| Compound | Space group | Case | Method | Remark | Result | expt. |
|---|---|---|---|---|---|---|
| In$_3$S$_4$Sb | Pmn2$_1$, No. 31 | - | r²SCAN+rVV10 | - | V/N 26 Å^3/atom | - |
| N$_6$NbSi$_2$Ta | C2/c, No. 15 | - | DFT (r2SCAN) | - | calculated density 6.44 g/cm³; decomposition energy (negative if stable) 137 meV atom⁻¹; atomization energy per atom 6.33 eV atom⁻¹ | - |
| NiPd2O5 | P-1 | - | r²SCAN+U | - | maximum on-site magnetic moment 1.65 μB; net magnetization 0.00 T; lowest energy among non-FM spin configurations, referenced to FM -6 meV per magnetic atom | - |
| Co$_2$NbPt | I4/mmm, No. 139 | - | DFT (r2SCAN) | - | spin-spiral stabilization energy relative to the most stable collinear configuration 0.0 meV per magnetic atom; spin-spiral twist rate q 0 ° per nm; departure from collinearity between the closest mutually rotated neighbouring moments in the spiral 0.00 degrees; fraction of the spin-twist energy cost canceled by competing exchange interactions 15 % | - |
| AsCs$_5$I$_3$K | P2$_1$/m, No. 11 | - | DFT (r2SCAN) | - | V/N 54 Å^3/atom | - |
| Nd2Tb4O8(O2) | P21/c | - | DFT (r2SCAN) | - | calculated density 7.46 g/cm³; decomposition energy (negative if stable) 36 meV atom⁻¹ | - |
| AgBiCu | P$\bar{1}$, No. 2 | without spin polarization | r²SCAN+rVV10 | - | calculated energy band gap 0.0 eV | - |
| O$_8$P$_2$Pb$_3$ | C2/c, No. 15 | - | r²SCANh | - | calculated smallest direct gap 4.91 eV; calculated density 6.59 g/cm³; decomposition energy (negative if stable) 18 meV atom⁻¹ | density = 7.43 g/cm³ (low-temperature monoclinic, single crystal, X-ray density) |
| NbSi$_2$Zr | P$\bar{1}$, No. 2 | - | DFT (r2SCAN) | - | formation energy -0.8 eV atom⁻¹ | - |
| LaW2N3 | Cmmm | - | DFT (r2SCAN) | - | formation energy -1.0 eV atom⁻¹ | - |
| CuGaAlPN<sub>4</sub> | Pc | - | DFT (r2SCAN) | - | B$_0$ 209 GPa | - |
| Ba2SnMo2N4 | P21 | - | DFT (r2SCAN) | - | calculated density 5.70 g/cm³; decomposition energy (negative if stable) 120 meV atom⁻¹; atomization energy per atom 4.90 eV atom⁻¹; DOS at the Fermi level 0.39 per eV per atom | - |
| Ba3Ni2O6 | I4/mmm | - | DFT (r2SCAN) | - | calculated density 6.32 g/cm³; decomposition energy (negative if stable) 94 meV atom⁻¹; atomization energy per atom 5.00 eV atom⁻¹; DOS at the Fermi level 0.35 per eV per atom | - |
| Co$_2$In$_3$Pd$_{11}$S$_2$ | I4/mmm, No. 139 | - | DFT (r2SCAN) | the magnetic order is undecided | maximum on-site magnetic moment 1.46 μB; net magnetization 0.00 T; magnitude of the spin polarisation P at the Fermi energy 0.00 %; lowest energy among non-FM spin configurations, referenced to FM 0.0 meV per magnetic atom | - |
| As$_2$GeHf | Cmcm, No. 63 | - | r²SCAN+rVV10 | - | calculated density 8.32 g/cm³; decomposition energy (negative if stable) 51 meV atom⁻¹; atomization energy per atom 4.82 eV atom⁻¹; DOS at the Fermi level 0.22 per eV per atom | - |
| P$_2$Si$_3$Zn | I$\bar{4}$, No. 82 | - | hybrid DFT (HSE06) | - | bulk modulus calculated with the HSE06 hybrid functional 92 GPa; G$_{HSE06}$ 60 GPa; modulus of elasticity (HSE06) 149 GPa | - |